Calculated properties

| Crystal | Symmetry | Case | Method | Remark | Result |
|---|---|---|---|---|---|
| gaseous Sb(OMe) | - | name: methoxoantimony | ωB97M-V//ωB97X-D3(BJ) | - | ΔE for cation relaxation from the neutral equilibrium structure -0.20 eV; energy change of the anion on relaxation from the neutral geometry -0.08 eV |
| zinc-blende SiGe | F-43m | B on Si's site next to a vacancy of Si, an ordered alloy, charge -1, spin 1, about Cs symmetry, nucleus: Ge with 3 Si at 2.42 to 2.43 Å, 3.54 Å from the atom with the most spin, mean of 2 alike | DD-PBE0 on HSE06 geometries | the isotropic part lacks core polarization | isotropic component of the germanium-73 hyperfine tensor -89.2 MHz; ⁷³Ge axial hyperfine parameter b (defined by A∥ = a + 2b) -6.15 MHz |